WMoS4 [P-6m2], +1.5% biaxial strain in the (0001) plane / rev-vdW-DF2 / calculated smallest direct gap: 1.348 eV; vs experimental value: unstrained Mo0.5W0.5S2 (alloy, P63/mmc): smallest direct gap 1.86 eV (300 K, A exciton transition energy, exciton binding not added)
HgPb4S5 [R-3m] / PBEsol / mean electron effective mass: 0.17 m_e
Mn3 Nb2 Si1 [R-3m] / PBEsol+SOC / density of states within about 0.2 eV of the Fermi level: 0.975 states/eV per atom / largest spin moment on one atom: 1.148 μB / largest orbital moment on one atom, in size: 0.002 μB
Be2 Cd2 S3 Se1 [Amm2], pressurized to 2.5 GPa / r2SCAN / lattice constant a: 3.693 Å / lattice constant b: 7.465 Å / lattice constant c: 11.28 Å / density: 4.463 g/cm³ / mean distance to the nearest neighbour: 2.242 Å / shortest distance from S to its first shell of neighbours: 2.134 Å